DFT results

With ωB97M(2)//PBE0-D3(BJ), we obtain for the gas-phase reaction WMe6 → WMe5 + Me a BDE_298 of 165.0 kJ/mol.

Calculations on the gas-phase reaction GaMe3(NCMe) → GaMe3 + MeCN (NCMe: acetonitrile) with ωB97M-V//PBE0-D3(BJ) (remark: this method missed its lab check) yield a BDE_298 of 40.2 kJ/mol, a reaction Gibbs energy, Δ_rG, at T = 298 K and p = 1 bar of -1 kJ/mol, a reaction Gibbs energy, Δ_rG, at T = 500 K and p = 1 bar of -31 kJ/mol and a reaction Gibbs energy, Δ_rG, at T = 700 K and p = 1 bar of -59 kJ/mol.

With ωB97M-V//PBE0-D3(BJ) in PySCF, we obtain for the gas-phase reaction TaCl4(acac) → TaCl4 + acac (acac: acetylacetonato) (remark: not checked against measurements) a BDE_298 of 404.8 kJ/mol.

With CCSD(T)//PBE0-D3(BJ), we obtain for the gas-phase reaction Pt(iPrCp)2 → Pt(iPrCp) + iPrCp (remark: not checked against measurements) a BDE_298 of 350.4 kJ/mol.

Calculations on the gas-phase reaction Ti(OH)(OMe)3 → Ti(OH)(OMe)2 + OMe with ωB97M(2)//PBE0-D3(BJ) (remark: not checked against measurements) yield a BDE_298 of 391.8 kJ/mol.

Calculations on the gas-phase reaction HfMe2 → HfMe + Me with ωB97M-V//PBE0-D3(BJ) (remark: not checked against measurements; spin-orbit coupling is treated only roughly) yield a BDE_298 of 297.9 kJ/mol, a reaction Gibbs energy, Δ_rG, at T = 298 K and p = 1 bar of 258 kJ/mol, a reaction Gibbs energy, Δ_rG, at T = 500 K and p = 1 bar of 231 kJ/mol and a reaction Gibbs energy, Δ_rG, at T = 700 K and p = 1 bar of 204 kJ/mol.

Calculations on the gas-phase reaction MnCp(CO)2(NMe3) → MnCp(CO)(NMe3) + CO with ωB97M-V//PBE0-D3(BJ) (remark: this method missed its lab check; unsure, as CCSD(T) disagrees; a ground state's spin is unsure) yield a BDE_298 of 137.6 kJ/mol, a reaction Gibbs energy, Δ_rG, at T = 298 K and p = 1 bar of 79 kJ/mol, a reaction Gibbs energy, Δ_rG, at T = 500 K and p = 1 bar of 40 kJ/mol and a reaction Gibbs energy, Δ_rG, at T = 700 K and p = 1 bar of 1 kJ/mol.

With ωB97M(2)//PBE0-D3(BJ), we obtain for the gas-phase reaction GaMe2(OSiH3) → GaMe(OSiH3) + Me (remark: not checked against measurements) a BDE_298 of 317.7 kJ/mol.

With ωB97M-V//PBE0-D3(BJ), we obtain for the gas-phase reaction W(OiPr)5 → W(OiPr)4 + OiPr (remark: not checked against measurements) a BDE_298 of 324.2 kJ/mol, a reaction Gibbs energy, Δ_rG, at T = 298 K and p = 1 bar of 268 kJ/mol, a reaction Gibbs energy, Δ_rG, at T = 500 K and p = 1 bar of 228 kJ/mol and a reaction Gibbs energy, Δ_rG, at T = 700 K and p = 1 bar of 189 kJ/mol.

With PBE0-D3(BJ), we obtain for the gas-phase reaction SiCl3(OH) → SiCl3 + OH (remark: not checked against measurements) a BDE_298 of 514.9 kJ/mol and a reaction entropy at a temperature of 298 K and a pressure of 1 bar of 152 J/(mol K).

Calculations on the gas-phase reaction Mo(EtCp)(CO)2(NO) → Mo(CO)2(NO) + EtCp with CCSD(T)//PBE0-D3(BJ) (remark: not checked against measurements; a large T1 diagnostic; the program warned about an electronic state) yield a BDE_298 of 539.1 kJ/mol.

With ωB97M-V//PBE0-D3(BJ), we obtain for the gas-phase reaction HfCl3(NH2) → HfCl3 + NH2 (remark: not checked against measurements) a BDE_298 of 446.7 kJ/mol, a reaction Gibbs energy, Δ_rG, at T = 298 K and p = 1 bar of 405 kJ/mol, a reaction Gibbs energy, Δ_rG, at T = 500 K and p = 1 bar of 377 kJ/mol and a reaction Gibbs energy, Δ_rG, at T = 700 K and p = 1 bar of 349 kJ/mol.

Calculations on the gas-phase reaction TaH → Ta + H with CCSD(T)//PBE0-D3(BJ) (remark: not checked against measurements; spin-orbit coupling is treated only roughly; a ground state's spin is unsure) yield a BDE_298 of 221.5 kJ/mol.

Calculations on the gas-phase reaction Ta(NMe2)4 → Ta(NMe2)3 + NMe2 with ωB97M(2)//PBE0-D3(BJ) (remark: not checked against measurements) yield a BDE_298 of 347.4 kJ/mol.

With ωB97M-V//PBE0-D3(BJ), we obtain for the gas-phase reaction Ba(nacnac)2 → Ba(nacnac) + nacnac (nacnac: N,N'-dimethyl-2,4-pentanediiminato) (remark: not checked against measurements) a BDE_298 of 375.1 kJ/mol, a reaction Gibbs energy, Δ_rG, at T = 298 K and p = 1 bar of 315 kJ/mol, a reaction Gibbs energy, Δ_rG, at T = 500 K and p = 1 bar of 272 kJ/mol and a reaction Gibbs energy, Δ_rG, at T = 700 K and p = 1 bar of 229 kJ/mol.

With ωB97M-V//PBE0-D3(BJ), we obtain for the gas-phase reaction Te(iBu)2 → Te(iBu) + iBu a BDE_298 of 216.1 kJ/mol, a reaction Gibbs energy, Δ_rG, at T = 298 K and p = 1 bar of 158 kJ/mol, a reaction Gibbs energy, Δ_rG, at T = 500 K and p = 1 bar of 115 kJ/mol and a reaction Gibbs energy, Δ_rG, at T = 700 K and p = 1 bar of 73 kJ/mol.

Calculations on the gas-phase reaction Fe(dmap)2 → Fe(dmap) + dmap (dmap: 1-dimethylamino-2-propoxo) with ωB97M-V//PBE0-D3(BJ) (remark: not checked against measurements; the functionals disagree widely; a ground state's spin is unsure) yield a BDE_298 of 474.1 kJ/mol, a reaction Gibbs energy, Δ_rG, at T = 298 K and p = 1 bar of 410 kJ/mol, a reaction Gibbs energy, Δ_rG, at T = 500 K and p = 1 bar of 363 kJ/mol and a reaction Gibbs energy, Δ_rG, at T = 700 K and p = 1 bar of 318 kJ/mol.

With CCSD(T)//PBE0-D3(BJ), we obtain for the gas-phase reaction ZrMeCl3 → ZrCl3 + Me (remark: not checked against measurements) a BDE_298 of 291.5 kJ/mol.

With PBE0-D3(BJ), we obtain for the gas-phase reaction Ti(SiCl3)(NMe2)3 → Ti(NMe2)3 + SiCl3 (remark: not checked against measurements) a BDE_298 of 280.4 kJ/mol and a reaction entropy at a temperature of 298 K and a pressure of 1 bar of 193 J/(mol K).

Calculations on the gas-phase reaction ReO3(OiPr) → ReO3 + OiPr with ωB97M(2)//PBE0-D3(BJ) (remark: not checked against measurements) yield a BDE_298 of 421.3 kJ/mol.

Calculations on the gas-phase reaction Si(OH) → Si + OH with r²SCAN-D4//PBE0-D3(BJ) (remark: not checked against measurements) yield a BDE_298 of 485.4 kJ/mol.

Calculations on the gas-phase reaction BMe2I → BMeI + Me with CCSD(T)//PBE0-D3(BJ) (remark: not checked against measurements) yield a BDE_298 of 429.1 kJ/mol.

Calculations on the gas-phase reaction SiEt(OMe)3 → SiEt(OMe)2 + OMe with r²SCAN-D4//PBE0-D3(BJ) (remark: not checked against measurements) yield a BDE_298 of 472.8 kJ/mol.

With r²SCAN-D4//PBE0-D3(BJ), we obtain for the gas-phase reaction AlEt → Al + Et (remark: not checked against measurements) a BDE_298 of 246.3 kJ/mol.

Calculations on the gas-phase reaction Pd(mmp)2 → Pd(mmp) + mmp (mmp: 1-methoxy-2-methyl-2-propoxo) with ωB97M(2)//PBE0-D3(BJ) (remark: not checked against measurements) yield a BDE_298 of 347.3 kJ/mol.

Calculations on the gas-phase reaction Zr(NMe2)3(StBu) → Zr(NMe2)3 + StBu with ωB97M(2)//PBE0-D3(BJ) (remark: not checked against measurements) yield a BDE_298 of 382.7 kJ/mol.

Calculations on the gas-phase reaction BH2(NH2) → BH2 + NH2 with CCSD(T)//PBE0-D3(BJ) (remark: not checked against measurements) yield a BDE_298 of 585.8 kJ/mol.

Calculations on the gas-phase reaction FeCl → Fe + Cl with ωB97M(2)//PBE0-D3(BJ) (remark: a ground state's spin is unsure) yield a BDE_298 of 342.6 kJ/mol.

With ωB97M-V//PBE0-D3(BJ), we obtain for the gas-phase reaction SnMe2F2 → SnMeF2 + Me a BDE_298 of 290.3 kJ/mol, a reaction Gibbs energy, Δ_rG, at T = 298 K and p = 1 bar of 242 kJ/mol, a reaction Gibbs energy, Δ_rG, at T = 500 K and p = 1 bar of 208 kJ/mol and a reaction Gibbs energy, Δ_rG, at T = 700 K and p = 1 bar of 174 kJ/mol.

With r²SCAN-D4//PBE0-D3(BJ), we obtain for the gas-phase reaction AlHCl2 → AlHCl + Cl (remark: not checked against measurements) a BDE_298 of 485.0 kJ/mol.

Calculations on the gas-phase reaction WO(OH)4 → WO(OH)3 + OH with ωB97M-V//PBE0-D3(BJ) (remark: not checked against measurements) yield a BDE_298 of 384.2 kJ/mol, a reaction Gibbs energy, Δ_rG, at T = 298 K and p = 1 bar of 336 kJ/mol, a reaction Gibbs energy, Δ_rG, at T = 500 K and p = 1 bar of 303 kJ/mol and a reaction Gibbs energy, Δ_rG, at T = 700 K and p = 1 bar of 271 kJ/mol.

With ωB97M-V//PBE0-D3(BJ), we obtain for the gas-phase reaction Ti(NMe2)3(hmds) → Ti(NMe2)3 + hmds (hmds: bis(trimethylsilyl)amido) (remark: not checked against measurements) a BDE_298 of 403.3 kJ/mol, a reaction Gibbs energy, Δ_rG, at T = 298 K and p = 1 bar of 333 kJ/mol, a reaction Gibbs energy, Δ_rG, at T = 500 K and p = 1 bar of 285 kJ/mol and a reaction Gibbs energy, Δ_rG, at T = 700 K and p = 1 bar of 239 kJ/mol.